First-principles data

## pyrite-type palladium diantimonide, r2SCAN structure
r2SCAN results
average Fermi velocity: 5.32 ×10⁵ m/s

## CH$_3$N(CH$_2$)CH$_2$CH$_2$N(CH$_3$)CH$_3$ ligand detachment from Ni(CH$_3$N(CH$_2$)CH$_2$CH$_2$N(CH$_3$)CH$_3$)Cl$_2$* to give NiCl$_2$* and CH$_3$N(CH$_2$)CH$_2$CH$_2$N(CH$_3$)CH$_3$* on the Al/Ni termination of NiAl(110)
harmonic transition-state theory on RPBE//rev-vdW-DF2 results
remark: the barrier may be far too high, as the path may not begin at the reactant's lowest pose
lg(k$_{fwd}$/s⁻¹) at 200 °C: 5.2
lg(k$_{fwd}$/s⁻¹) at 300 °C: 6.4
lg(k$_{fwd}$/s⁻¹) at 400 °C: 7.2
log₁₀(k_−1/s⁻¹), reverse step, per site with θ = 1 for each reacting adsorbate, T = 300 °C: 3.1

## silicon (space group Fd$\bar{3}$m), ordered alloy with C substituting for 1 of 16 Si atoms, neutral Si15C cell of symmetry F-43m, in tension along [111], other stresses relaxed
RPBE results
remark: not checked against measurements; the structure may change to another form before the highest stress; earlier instabilities weren't tested
ideal tensile strength (first maximum of the true stress): 14.5 GPa
engineering tensile strain at peak stress: 20 %
relative change in theoretical tensile strength σ$_{th}$ vs. the pure host: -21.2 %

## acid hydrolysis of the Ga–P bond in the GaP cluster model GaCl$_2$(H$_2$O)-PH$_2$ by aqueous H$_3$O⁺, 3 further explicit waters, etchant at 1 mol/L, hydrolysis
r²SCAN-D4/SMD//B3LYP-D4 results
remark: this method missed its lab check; includes the metal's uptake of water; the metal may hold too few waters
G(reactant complex) − G(separated reactants) at 25 °C: 19.8 kJ/mol
relative Gibbs free energy of transition state 1 (H transfer, 25 °C, separated reactants = 0): 43.3 kJ/mol
free energy of the intermediate with respect to the isolated reactants at 25 °C (bond unbroken, no new group on the metal center except water): 9.6 kJ/mol
ΔG‡(TS2) with respect to the separated reactants for Ga–P bond scission at 25 °C: 15.6 kJ/mol
ΔG$_{PC}$ relative to isolated reactants (T = 25 °C): 4.2 kJ/mol

## bare (110) face of molybdenum, reaction [C2H5O]* + Mo(PhEt)2 → [C2H5O]Mo(PhEt)* + PhEt (Mo(PhEt)2 = bis(ethylbenzene)molybdenum) at a full inhibitor layer of ethanol (bound by EtOH → C2H5O* + ½ H2; 5.9 per nm²), less one molecule per cell,, 1.54 nm² cell
rev-vdW-DF2//r²SCAN+rVV10 results
remark: not checked against measurements; from a constrained structure, not a true saddle; the reference layer relaxed to a lower form
TS energy relative to separated reactants: 2.17 eV
activation barrier from the adsorbed state: 2.80 eV

## Pca2₁ HfO$_2$ with 6.25% Sc on cation sites, compensated by vacancies on 1.56% of O sites, (111) film at -2% biaxial strain, one quasi-random Hf30Sc2O63 cell, single domain, axis 1 the long one and 3 along the polarization as counted from fluorite
LDA results
remark: not checked against measurements
d33,f (clamped film, out-of-plane): -2.01 pm/V

## Al(CH$_3$)$_3$(ads) + Ti(CH$_3$)Cl$_3$(ads) → Al(CH$_3$)$_3$Cl(ads) + Ti(CH$_3$)Cl$_2$(ads) on Al-terminated γ-TiAl(110)
harmonic transition-state theory on r²SCAN+rVV10//rev-vdW-DF2 results
remark: the same calculation in rev-vdW-DF2 missed its lab check on barriers; close to its periodic image, so may depend on the cell's size; only an estimate, as no saddle converged; the slab's lower magnetic state isn't used; further bonds break past the saddle
base-10 logarithm of the per-site forward rate constant in s⁻¹ at 200 °C and unit coverages: -2.2
base-10 logarithm of the per-site forward rate constant in s⁻¹ at 300 °C and unit coverages: 0.3
base-10 logarithm of the per-site forward rate constant in s⁻¹ at 400 °C and unit coverages: 2.1

## a-InGaZnO (In:Ga:Zn = 10:1:1), O atom (bonded to 3 In and 1 Zn; 3.43 Å from the defect) at interstitial H (charge -1; as H on metal; nearest metals In at 1.9 Å, In at 1.9 Å, In at 2.4 Å, Zn at 2.7 Å and In at 3.0 Å)
r2SCAN results
remark: not checked against measurements; a learned potential made the glass; usually not the lowest form at this charge; without the cell's charged background, about 0.2 eV higher per unit of positive charge; with the core hole its sign may differ
initial-state O 1s binding energy relative to the average for oxygen in the defect-free film: -0.27 eV
O 1s BE shift (initial state only, same atom, defective minus pristine): 0.05 eV

## diffusion of O along the Σ9 (114)[1$\bar{1}$0] symmetric tilt grain boundary of fcc Rh
RPBE results
remark: the same calculation in r2SCAN missed its lab check
oxygen interstitial migration energy in the [1$\bar{1}$0] direction: 0.89 eV
oxygen interstitial migration energy in the [22$\bar{1}$] direction: 1.68 eV

## α-cristobalite SiO$_2$(101) with 4.9 single Si-OH groups per nm², reaction O-Hf(NEtMe)3* → O-Hf(NEtMe)(NMeCHMe)* + HNEtMe (hydrogen transfer between ligands; following O-H* + Hf(NEtMe)4 → O-Hf(NEtMe)3* + HNEtMe; the grafted Hf is bonded to one O and one OH of the surface), 1.63 nm² cell
HSE06-D3(BJ)//r²SCAN+rVV10 results
remark: not checked against measurements; other bonds change too
overall reaction energy, products separated: 1.84 eV
surface reaction energy excluding product desorption: 0.62 eV
E$_{des}$ of the gaseous product: 1.22 eV

## wurtzite AlN with 33.3% Sc on the cation sublattice, the Sc atoms occupying only every other basal plane, stress-free, Al32Sc16N48 cell, uniform polarization reversal through the layered hexagonal structure
LDA results
remark: not checked against measurements
polarization reversal barrier: 66.4 meV per formula unit
ΔE between final and initial polarization states, E$_{final}$ − E$_{initial}$, with dopants kept on their original sites: 0.0 meV per formula unit

## a-In-Ga-O (In:Ga = 1:2) containing an O_i defect, at a site where it rests at charge 0 as a peroxide ion, with O bonded to Ga at 1.90 Å, Ga at 2.05 Å, and O bonded to Ga at 1.97 Å, Ga at 2.01 Å, Fermi level at the conduction band minimum, against ½O2
DD-PBE0 results
remark: a learned potential made the glass; not checked against measurements, and a related check on crystals missed; one site in one model; includes a lasting rearrangement of the glass
defect formation energy, q = 0: 1.30 eV

## hydroxylated (001) surface of monoclinic HfO$_2$ with 7.6 bridging OH groups per nm², N atom (in C6H17HfN2O; bonded to 2 C and Hf; one of 2 alike) of the adsorbed product of the step O-Hf(NEtMe)3* + H2O → O-Hf(NEtMe)2(OH)* + HNEtMe (earlier: Hf(NEtMe)4 binds at O-H and loses NEtMe as HNEtMe), coverage 0.95 per nm²
r²SCAN on r²SCAN+rVV10 geometries results
remark: the product may have lower forms
ground-state Bader charge of N: -1.29 e
N Bader charge (core-hole state, incl. hole charge): -1.21 e
screening electrons gained by the adsorbate with the core hole (Bader count, which overstates charge transfer): 0.16
range of initial-state N 1s core-level shifts among like atoms (max − min): 0.19 eV

## wurtzite Al$_{0.67}$Sc$_{0.33}$N doped with 2.08% Gd on the cation sites, stress-free, one quasi-random Al31Sc16GdN48 cell, single domain
HSE06 results
remark: not checked against measurements
stiffness coefficient C11: 306 GPa
stiffness coefficient C12: 147 GPa
stiffness coefficient C13: 133 GPa
stiffness coefficient C33: 204 GPa
stiffness coefficient C44: 103 GPa

## initially clean GaAs(110) with 2.2 adsorbed HF molecules per nm², reaction HF(g) → HF(surface, split or whole), 1.35 nm² cell
HSE06//r²SCAN+rVV10 results
remark: r2SCAN+rVV10 missed its lab check on metals
mean energy of reaction for building up this coverage from zero: -0.80 eV
average reaction energy from 0.7 per nm² to this coverage: -0.85 eV

## gaseous SiH2ICH2CHCH2
ωB97X-D3(BJ) results
electric dipole magnitude: 1.73 D